DFT results

O_i in amorphous InGaZnO4 with a low mass density of 5.53 g/cm³, at a site where it rests at charge 0 as a peroxide ion, with O bonded to Zn at 1.96 Å, In at 2.13 Å, and O bonded to In at 2.18 Å, In at 2.24 Å, In at 2.33 Å, Fermi level at the conduction band minimum, against ½O2
functional: DD-PBE0
remark: a learned potential made the glass; not checked against measurements, and a related check on crystals missed; one site in one model; includes a lasting rearrangement of the glass
E_f (q = -2): -1.79 eV

cyclo[CCHCHCHCH]* on Si-terminated tetragonal MoSi2(112)
functional: optB88-vdW//rev-vdW-DF2
remark: the same calculation in rev-vdW-DF2 missed its lab check
E_form using CH4 gas and H2 gas as references: 5.40 eV

CH3O adsorbed on Mo(321)
functional: rev-vdW-DF2
remark: this method missed its lab check
formation energy w.r.t. CH4(g) + H2O(g) + H2(g): -0.82 eV

Rh(C2H4)(CO)2 adsorbate on Rh(111)
functional: r²SCAN+rVV10//rev-vdW-DF2
remark: the same calculation in rev-vdW-DF2 missed its lab check; the slab's lower magnetic state isn't used
E_f (vs. Rh(s), CH4(g), H2O(g), H2(g)): 3.73 eV

Ta((CH3)3CN)(NH3) adsorbed on N-terminated ε-TaN(10-11)
functional: rev-vdW-DF2
remark: this method missed its lab check
E_f (vs. Ta(s), CH4(g), NH3(g), H2(g)): 0.49 eV

interstitial H atom in the vicinity of the a-Hf0.5Zr0.5O2/a-SiO2 interface, 0.1 Å into the amorphous Hf0.5Zr0.5O2 from interface 1, bonded to 1 O at charge +1, bonded to 1 Hf at charge -1, Fermi level at the VBM of amorphous Hf0.5Zr0.5O2, against H2 molecules
functional: DFT-r2SCAN
remark: one site in one model; its depth differs with its charge; not checked against measurements
E_f (q = +1): -2.25 eV

cyclo-C(CH)CCHCHCH adsorption structure on Pt(111)
functional: rev-vdW-DF2
remark: this method missed its lab check
E_form using CH4 gas and H2 gas as references: 6.54 eV

CHCC(ads) on NiSi(111) with Ni/Si termination
functional: r²SCAN+rVV10//rev-vdW-DF2
remark: the same calculation in rev-vdW-DF2 missed its lab check
E_form using CH4 gas and H2 gas as references: 4.27 eV

AlO adsorbed on Ru(0001)
functional: rev-vdW-DF2
remark: this method missed its lab check
E_form (ref. Al(s), H2O(g), H2(g)): -1.29 eV

AlH(CH3) on the Al-terminated (110) surface of Al3Ta
functional: r²SCAN+rVV10//rev-vdW-DF2
remark: the same calculation in rev-vdW-DF2 missed its lab check
formation energy from bulk Al and gaseous CH4: 0.01 eV

CC(O)CC(CF2)O adspecies on the Al termination of CuAl2(001) (theta phase)
functional: rev-vdW-DF2
remark: this method missed its lab check; the surface itself rearranges
formation energy ΔEf with respect to gaseous CH4, H2O, HF and H2: 7.55 eV

Al(CH3CH(CH2)CH3)2 adsorbed on Al/Rh-terminated RhAl(110)
functional: r²SCAN+rVV10//rev-vdW-DF2
remark: the same calculation in rev-vdW-DF2 missed its lab check
E_form (ref. Al(s), CH4(g), H2(g)): 3.56 eV

CH3CH/PtSi(011), Si-terminated, axes b < a < c
functional: optB88-vdW//rev-vdW-DF2
remark: the same calculation in rev-vdW-DF2 missed its lab check
E_form using CH4 gas and H2 gas as references: 1.48 eV

AlH(acetylacetonate) adsorbed on Al/Ni-terminated NiAl(110), acac: acetylacetonate
functional: RPBE//rev-vdW-DF2
remark: the same calculation in rev-vdW-DF2 missed its lab check
E_f (vs. Al(s), CH4(g), H2O(g), H2(g)): 4.20 eV

SiCH3(ads) on CoSi2(110) with Co/Si termination
functional: rev-vdW-DF2
remark: this method missed its lab check
formation energy w.r.t. CH4(g) + SiH4(g) + H2(g): -0.70 eV

substitutional fluorine impurity (F_O) in an amorphous oxide of In and Ga in the atomic ratio 1:1, at an O site originally bonded to Ga at 1.84 Å, Ga at 1.85 Å, In at 2.18 Å, Fermi level at the conduction band minimum, against ½F2 and ½O2
functional: DFT-r2SCAN
remark: a learned potential made the glass; not checked against measurements; one site in one model; in a larger cell the conduction band may take its electrons
E_f (q = -1): 1.58 eV

CH2OH adsorbed on Si-terminated TaSi2(10-12)
functional: r²SCAN+rVV10//rev-vdW-DF2
remark: the same calculation in rev-vdW-DF2 missed its lab check
formation energy w.r.t. CH4(g) + H2O(g) + H2(g): 0.61 eV

W(CH) adsorbate on W(110)
functional: rev-vdW-DF2
remark: this method missed its lab check
E_form (ref. W(s), CH4(g), H2(g)): 1.54 eV

defect of charge +2 consisting of holes self-trapped as a peroxide in an amorphous oxide of indium, gallium and zinc in the atomic ratio 1:1:2, on atoms within a few Å of an O site at the top of the valence band, originally bonded to Zn at 1.83 Å, Zn at 1.91 Å, Zn at 1.92 Å, Fermi level at the conduction band minimum, against the perfect film
functional: DFT-r2SCAN
remark: a learned potential made the glass; not checked against measurements, and a related check on crystals missed; one site in one model; the holes would rather be in the valence band
E_f (q = +2): 3.33 eV

Al(Me-amd) adsorbed on Al/Sc-terminated Al3Sc(111), Me-amd: N,N'-dimethylacetamidinate
functional: rev-vdW-DF2
remark: this method missed its lab check
E_f (vs. Al(s), CH4(g), NH3(g), H2(g)): 2.88 eV

HfCl2(ads) on HfN(100) with Hf/N termination
functional: optB88-vdW//rev-vdW-DF2
remark: the same calculation in rev-vdW-DF2 missed its lab check
E_form (ref. Hf(s), HCl(g), H2(g)): -4.52 eV

F interstitial in amorphous Ga2O3, at a site where it rests at charge -1 as a fluoride ion, with F bonded to Ga at 1.92 Å, Ga at 1.92 Å, Fermi level at the conduction band minimum, against ½F2
functional: DFT-HSE06
remark: a learned potential made the glass; not checked against measurements; one site in one model
E_f (q = -1): -3.62 eV

WC in P-6m2, neutral W vacancy
functional: RPBE on r²SCAN geometries
remark: not checked against measurements
defect formation energy with the W chemical potential set to bulk W: 6.06 eV

SiH2CH3 adsorbed on Si-terminated ZrSi2(021) (axes c < a < b)
functional: r²SCAN+rVV10//rev-vdW-DF2
remark: the same calculation in rev-vdW-DF2 missed its lab check
formation energy w.r.t. CH4(g) + SiH4(g) + H2(g): -1.08 eV

Ir(cyclo[CCHCHCHCH])(cod) adsorbed on Ir(211), cod: 1,5-cyclooctadiene
functional: r²SCAN+rVV10//rev-vdW-DF2
remark: the same calculation in rev-vdW-DF2 missed its lab check; some starts fell apart, so it may be short-lived
E_form (ref. Ir(s), CH4(g), H2(g)): 10.70 eV

Mo(HN(CH3)2)(N(CH3)2)(NH) adsorbed on Mo/N-terminated β-Mo2N(001)
functional: RPBE//rev-vdW-DF2
remark: the same calculation in rev-vdW-DF2 missed its lab check
E_f (vs. Mo(s), CH4(g), NH3(g), H2(g)): 4.26 eV

Ti(cyclo[CCHCHCHCHCH]) adsorbed on Si-terminated C54-TiSi2(111)
functional: optB88-vdW//rev-vdW-DF2
remark: the same calculation in rev-vdW-DF2 missed its lab check
E_form (ref. Ti(s), CH4(g), H2(g)): 4.87 eV

O vacancy with one H inside, in amorphous InZnO (cation ratio In:Zn = 1:1), mean over sites, Fermi level at the conduction band minimum, against ½O2 and ½H2
functional: DFT-r2SCAN
remark: a learned potential made the glass; not checked against measurements; some of its traps are shallow in r2SCAN, and may ionise in a larger cell
E_f (q = -1): 5.00 eV

intact O2 molecule in the interstitial space of amorphous In–Ga–Zn oxide (In/Ga/Zn = 2/3/1), mean over sites beside voids, Fermi level at the conduction band minimum, against O2 gas
functional: DD-PBE0
remark: a learned potential made the glass; not checked against measurements, and a related check on crystals missed; without dispersion
E_f (q = 0): 1.03 eV
E_f (q = -1): 0.01 eV
E_f (q = -2): -1.13 eV

O interstitial in amorphous Ga-Zn-O (Ga:Zn = 1:5), at a site where it rests at charge 0 as a peroxide ion, with O bonded to Zn at 1.97 Å, Zn at 2.26 Å, Zn at 2.31 Å, Zn at 2.35 Å, and O bonded to Zn at 2.01 Å, Zn at 2.16 Å, Fermi level at the conduction band minimum, against ½O2
functional: HSE06 (relaxed in HSE06)
remark: a learned potential made the glass; not checked against measurements, and a related check on crystals missed; one site in one model
E_f (q = 0): 0.62 eV
E_f (q = -2): -1.50 eV

CFO adsorbate on Cu(111)
functional: optB88-vdW//rev-vdW-DF2
remark: the same calculation in rev-vdW-DF2 missed its lab check
formation energy ΔEf with respect to gaseous H2O, CH4, HF and H2: 2.31 eV

CNH2 on the Si-terminated (110) surface of Mo3Si
functional: RPBE//rev-vdW-DF2
remark: the same calculation in rev-vdW-DF2 missed its lab check
formation energy w.r.t. CH4(g) + NH3(g) + H2(g): 2.25 eV